Calculations on CdSc2InN [P4/mmm] with MACE-MPA-0 (machine-learned potential) (remark: without LO-TO splitting) yield a highest zone-center phonon of 311 cm⁻¹.

With DFT-r2SCAN, we obtain for cubic TaAlPt₄ [No. 216] a density of 16.66 g/cm³, a mean distance to the nearest neighbour of 2.738 Å, a lattice constant a of 7.331 Å and a mean distance from the Pt site to its 6 nearest neighbours of 2.592 Å.